Calculated properties

We ran r2SCAN+rVV10 on IrAsTe (#198) and found that its calculated largest eigenvalue gap in the neighborhood of the Fermi level is 1.061 eV and its calculated HOMO-LUMO energy gap ΔEHL is 1.061 eV.
When a neutral As-on-P antisite (site 5 of 6) in Nb4AsP3 (Cm) (32-atom cell) is calculated with DFT-PBEsol, the DOS near EF (about ±0.4 eV) is 0.272 states/eV per atom.
When Ni on the Co site (Ni(Co)) in TaCoGe (#216) (1 in 8) is calculated with r2SCAN+rVV10, the substitutional energy is 0.75 eV.
We ran MS-PBEl on TaSiTe (#129) and found that its DOS near EF (about ±0.2 eV) is 0.431 states/eV per atom.